DFT results

cubic silicon [Fd3̄m], Si primary knock-on atom (PKA), PKA bonded to 4 Si, 144-atom supercell, T = 0 K, recoil about 3° off [211] and 22° from the direction to a bonded neighbor, impact parameter 0.9 Å with the Si atom 2.2 Å ahead, single trajectory at a PKA energy of 15.7 eV by r2SCAN molecular dynamics → kinetic energy of the struck atom (at 3.27 fs) 14.73 eV, kinetic energy of the struck atom (at 5.54 fs) 12.65 eV, kinetic energy of the struck atom (at 8.03 fs) 9.17 eV, kinetic energy of the struck atom (at 11.06 fs) 5.28 eV, kinetic energy of the struck atom (at 16.67 fs) 3.35 eV, kinetic energy of the struck atom (at 24.75 fs) 2.24 eV
InGaZnO₄ in a low-density amorphous state at 5.53 g/cm³, O atom (of a hydroxyl; neighbours Ga at 1.95 Å (which has 4 O), Zn at 2.07 Å (5 O), Zn at 2.36 Å (5 O); H at 0.968 Å; 0.97 Å from the defect) at interstitial H (charge +1; as a hydroxyl; nearest metals Ga at 2.3 Å, Zn at 2.6 Å, Zn at 2.9 Å, Zn at 3.6 Å and Zn at 3.6 Å) by HSE06 on r2SCAN geometries (remark: such values missed their lab check; a learned potential made the glass; includes a lasting rearrangement of the glass) → quadrupole coupling C_Q of ¹⁷O -6.46 MHz, field-gradient asymmetry η 0.42
single H substituting for one O in amorphous In–W oxide of composition In:W = 14:1, charge q = +1, H threefold coordinated to In at 1.82, 1.84 and 2.41 Å, with its closest O 2.41 Å away by r²SCAN (remark: a learned potential made the glass; this method's wavenumbers just missed their lab check) → highest harmonic wavenumber of H 1789 cm-1, Bader charge of H -0.44 e
amorphous oxide with a metal composition of In:Ga:Zn = 4:1:1, 12 Ga atoms, quenched structure 3, no defects by r²SCAN (remark: such values missed their lab check; a learned potential made the glass) → mean size of the quadrupole coupling C_Q of ⁷¹Ga (over all) 13.6 MHz, mean size of the quadrupole coupling C_Q of ⁷¹Ga (over the 7 bonded to 4 O) 15.8 MHz, mean size of the quadrupole coupling C_Q of ⁷¹Ga (over the 4 bonded to 5 O) 11.3 MHz